Q: What does HSE06 hybrid DFT give for Cs<sub>3</sub>AuBr<sub>2</sub> (Immm)?
A: The calculated band gap E<sub>g</sub> is 3.75 eV.

Q: What does HSE06 hybrid DFT give for CaNiF<sub>6</sub> (R-3) (+3% strain applied along the [1-100] axis)?
A: The calculated band gap E<sub>g</sub> is 4.33 eV.

Task: estimate the WC+SOC result for AlB2 (P6/mmm).
Answer: calculated band gap E<sub>g</sub> 0.00 eV

Task: estimate the HSE06 hybrid DFT result for SrAuZn (Imma).
Answer: calculated band gap E<sub>g</sub> 0.00 eV

Task: estimate the HSE06 hybrid DFT result for Y<sub>6</sub>InBiCO (F-43m).
Answer: calculated band gap E<sub>g</sub> 0.00 eV

Q: What does DFT-LDA give for AlCoCuNi (Pmmm)?
A: The calculated band gap E<sub>g</sub> is 0.00 eV.

Task: estimate the HSE06 hybrid DFT result for CaRhCu<sub>4</sub> (F-43m).
Answer: calculated band gap E<sub>g</sub> 0.00 eV

Q: What does vdW-DF-cx give for Rb2I2BrCl (Cm) (+3.38% shear strain between [001] and [010])?
A: The calculated band gap E<sub>g</sub> is 1.96 eV.